Simulation summary

| Formula | Space group | System | Functional | Remark | Result |
|---|---|---|---|---|---|
| S substituting for Al at the coincidence interface of Al-terminated θ-CuAl2(001) with TiN(001) | - | one solute atom per 0.72 nm², matched at 1:4 surface cells, rotated by 0°, TiN strained by 0.3% and 0.3% | r2SCAN meta-GGA | not checked against measurements; an idealized interface, with no sites tried inside the TiN | EFS^seg, bulk CuAl2 substitutional site to CuAl2 fracture surface (negative if bound) -2.03 eV |
| decomposition CH3NCH* → CH3NC* + H* over Ni-terminated δ-Ni2Si(100), indexed with b < a < c | - | - | rev-vdW-DF2 | this method missed its lab check | activation energy from the adsorbed reactant 1.00 eV |
| bixbyite In2O3 | Ia-3 | Al on In's site, S6-symmetric In site, charge +2, no free-carrier scattering | r2SCAN + T-matrix and Boltzmann transport | this method missed its lab check on dopants that give free carriers; the defect's scattering is probably a little low; rough, as it's largely extrapolated to long waves | κph (T = 300 K, n_def = 1 × 10²¹ cm⁻³) 5.05 W m-1 K-1 |
| interstitial-type H defect near the boundary of non-crystalline Al2O3 on non-crystalline In3GaZn2O8 | - | z = 3.3 Å into a-In3GaZn2O8 (z = 0 at interface 2), nearest bonded atoms 1 O at q = +1, 1 In and 1 Zn at q = -1 | HSE06 hybrid DFT | one site in one model | total spin magnetization in charge state -1 0.00 Bohr magnetons; shortest bond length of the H atom, to In, charge state -1 1.778 Å; net atomic charge on the H atom from IAO population analysis, charge state -1 -0.28 e |
| amorphous InGaZnO_x (In/Ga/Zn molar ratio 4/2/3) | - | In atom (with a share of the trapped electrons; neighbours O at 2.17, 2.25, 2.28 and 2.53 Å; nearest metal In at 3.10 Å; 3.25 Å from the defect) at an O vacancy (charge 0; the missing O was bonded to 2 In and 2 Zn; nearest metals In at 2.1 Å, Zn at 2.1 Å, Zn at 2.6 Å, In at 3.2 Å and In at 3.5 Å) | HSE06 ΔSCF on r2SCAN geometries | not checked against measurements; a learned potential made the glass; it may ionize in a larger cell; includes a lasting rearrangement of the glass | ΔEB(In 3d) with respect to the pristine-film In average -0.36 eV |
| 5-atom Ni cluster on α-SiO2(101) (cristobalite) with a surface F density of 4.9 nm⁻² | - | unreacted with the surface | rev-vdW-DF2 | the same calculation in r2SCAN+rVV10 missed its lab check; a lower flat form between the capping groups may have been missed | energy of the heaped or upright form less the flat-lying form -1.51 eV |
| gaseous Ta(NEt)H3⁻ | - | doublet, anion of: (ethylimido)trihydridotantalum | ωB97X-D3(BJ) | - | zero-point energy 2.336 eV |
| a free-standing (001) film of 12 cation layers cut from polar orthorhombic (Pca21) ZrO2 | - | polar axis c, 1×2 cell, with 1 × (O²⁻ added on the positive face and O²⁻ taken off on the negative face) per 53 Å² cell | LDA on r2SCAN+rVV10 geometries | not checked against measurements; rough, as the bare film leaves this phase | per-pair energy of adding charges to the surfaces of the bare film (negative means energetically favourable) 2.760 eV |